First-principles data

r2SCAN+U predicts that strontium cobalt oxide (Sr6Co5O15) (C2) has an average net Bader charge per Sr atom of 1.63 e, an average net Bader charge per Co atom of 1.54 e and an average net Bader charge per O atom of -1.16 e. DFT-r2SCAN predicts that the Sc-Mg-Ga-Al compound ScMgGaAl (Pmmm) has an absorption cross section per particle volume (C_abs/V) for a small sphere immersed in water, 400 to 700 nm of 13 μm²/μm³ and an absorption cross section per particle volume (C_abs/V) for a small sphere immersed in water, 700 to 1350 nm of 5.4 μm²/μm³. DFT-r2SCAN gives ordered ScIn0.5Ga0.5 (Pmma) an enthalpy of formation of -0.55 eV/atom. DFT-r2SCAN predicts that hafnium zirconium oxide (Hf2ZrO) (Pnna) has a DOS at E_F with SOC of 0.42 per eV per atom and an atomisation energy per atom including spin-orbit effects of 6.59 eV/atom. DFT-r2SCAN predicts that the Sr-Ir-Pt-Sn compound Sr2IrPt3Sn4 (P-4m2) has a 5p orbital population per Sn atom (occupied states) of 2.9 and an occupied Sn 5p band center relative to the Fermi level of -3.43 eV. DFT-r2SCAN predicts that MnNiRuZn (P4mm) (remark: metallic, and in good metals electrons carry most of the heat) has a Pugh's ductility index (B/G) of 2.13, a longitudinal elastic wave velocity (v_l) of 5.58 km/s, a transverse acoustic velocity of 3.00 km/s, an average speed of sound of 3.35 km/s, a Debye characteristic temperature of 428 K and a theoretical minimum κ_L of 1.2 W m⁻¹ K⁻¹. DFT-r2SCAN predicts that ordered Ta1.5Nb1.5Sb (Pmm2) has a wavelength of the dip in reflectivity of 610 nm and a reflectivity at the dip of 54 %. DFT-r2SCAN predicts that the Fe-Ni-Ga compound FeNiGa2 (P4/mmm) (remark: metallic, and in good metals electrons carry most of the heat) has a Pugh's ductility index (B/G) of 2.24, a longitudinal elastic wave velocity (v_l) of 5.28 km/s, a transverse acoustic velocity of 2.79 km/s, an average speed of sound of 3.12 km/s, a Debye characteristic temperature of 403 K and a theoretical minimum κ_L of 1.1 W m⁻¹ K⁻¹.